Calculated properties

DFT-r2SCAN run on Ni2Al3 in P-3m1, N interstitial defect (N_{i}), most stable site, N next to 4 Al, host Ni displaced off the lattice sites finished: q_Bader(N) = -2.38 e, N Bader volume = 17.0 Å³
RPBE//rev-vdW-DF2 run on the reaction Rh(acac)3* → Rh(acac)2* + acac* on Rh(111) precovered with 3.8 CO per nm², 1.57 nm² cell, acac: acetylacetonate (remark: any barrier to entering the layer is left out; DFT didn't follow the whole path) finished: E_a,app (from the gas-phase reactant) = 2.86 eV
DFT-r2SCAN run on amorphous mixed oxide of indium, gallium and zinc in the atomic proportions 2:1:3, Zn atom (bonded to 4 O; 3.50 Å from the defect) at interstitial H (charge +1; as a hydroxyl; nearest metals Ga at 2.5 Å, In at 2.5 Å, Ga at 2.8 Å, Zn at 2.9 Å and In at 2.9 Å) (remark: not checked against measurements; a learned potential made the glass; without the cell's charged background, about 0.2 eV higher per unit of positive charge; with the core hole its sign may differ) finished: initial-state contribution to the Zn 1s binding energy shift from the average over Zn atoms in the defect-free film = 0.08 eV, initial-state contribution to the Zn 1s binding energy shift, referenced to the same atom with no defect present = 0.08 eV
rev-vdW-DF2 run on reaction Mo(C6H6)* → Mo(cyclo[CCHCHCHCHCH])* + H* on Si-terminated Mo3Si(110) precovered with 17.7 Si per nm², 1.35 nm² cell (remark: this method puts whole depositions too far uphill; the surface itself rearranges; the layer rearranges into a lower form than its reference; the search may have missed a lower arrangement of the layer) finished: energy of reaction with all species adsorbed separately = 0.09 eV
DFT-r2SCAN run on VAl3 in I4/mmm, D022 structure, in shear on (001) along [110], other stresses relaxed finished: small-strain shear modulus = 116 GPa
r2SCAN+rVV10 run on clean Ge(001)-(2×1), reaction SnCl2(g) → SnCl2* (addition to dangling bonds; the Sn atom bridges the two sites) at the two atoms of one dimer (bare Ge and bare Ge), 2.56 nm² cell (remark: not checked against measurements) finished: E(product) − E(separated reactants) = -1.16 eV
DFT-r2SCAN run on silicon substituting for aluminum at the coincidence interface of NiAl(110) with N-terminated wurtzite-type AlN(000-1), one solute atom per 0.93 nm², matched at 8:11 surface cells, rotated by 12.4°, AlN strained by 3.7% and -2.7% (remark: not checked against measurements; an idealized interface, with no sites tried inside the AlN; the conductor would break within itself first) finished: E_seg^FS, substitutional solute from bulk NiAl to the NiAl fracture surface (negative = bound) = -0.48 eV
rev-vdW-DF2 run on amorphous InGaZnO4 surface carrying 6.9 × 10¹⁴ OH/cm², band of the Ga-O stretch of OH bonded to Ga (the higher in wavenumber of 2 such; one mode per cell) at the reacting site before the step O-H* + O-AlMe2* → (O)2AlMe* + CH4 (earlier: AlMe3 monomer binds at O-H and loses Me as CH4), 1.2 nm² cell (remark: such values missed their lab check in r2SCAN+rVV10; one small patch, and a learned potential made the glass) finished: harmonic frequency ω = 641 cm-1
r2SCAN+rVV10 run on hexagonal La2O3(0001) + 7.5 HCl/nm² (adsorbed on the bare surface), removal of one surface atom as LaCl3(g), 1.20 nm² cell (remark: not checked against measurements; a rebuilt layer, which a real surface needn't reach; an upper bound) finished: ΔE_rem (minimum over sites found, any ligands supplied by the surface) = 7.10 eV
HSE06 on r2SCAN geometries run on non-crystalline In-Ga oxide of metal composition In:Ga = 1:1, Ga atom (bonded to 4 O at 1.83 to 1.85 Å), defect-free, quenched sample 5 (remark: such values missed their lab check; a learned potential made the glass) finished: NQCC C_Q for Ga-71 = -7.3 MHz
DFT-HSE06 run on rock-salt MgO, Rh dopant on a Mg site (RhMg), net spin 1 μB at charge 0 and 2 μB at charge -1 finished: configuration-coordinate difference ΔQ between the q = 0 and q = -1 equilibrium geometries = 1.58 amu^½ Å, largest shift in atomic position between the relaxed 0 and -1 charge states = 0.16 Å
PBE0-D3(BJ)/SMD//B3LYP-D4 run on F⁻ attack on an In(OH)2(H2O)-NHIn(OH)2(H2O) cluster representing InN with In–N bond rupture in aqueous medium, 3 further explicit waters, etchant at 1 mol/L, a path on which the metal first binds the new group (remark: this method missed its lab check; includes the metal's uptake of water; the metal may hold too few waters; forms with a further bridge, which can be much lower, were left out) finished: ΔG of the reactant complex vs. separated reactants (25 °C) = -9.3 kJ mol⁻¹, ΔG_TS1 relative to the sum of the isolated reactants (In–F bond making, T = 25 °C) = 18.3 kJ mol⁻¹, Gibbs free energy of TS2 (In–N bond cleavage) relative to the separated reactants at 25 °C = 41.6 kJ mol⁻¹, ΔG of the product complex vs. separated reactants (25 °C) = -23.6 kJ mol⁻¹